Fd-3m LaMg2(100) on Fm-3m ZrN(100) was studied in r²SCAN+rVV10, where its W_sep equals 1.81 J m-2, its shortest nearest-neighbour distance across the interface equals 2.24 Å and its contact potential difference equals 0.839 eV.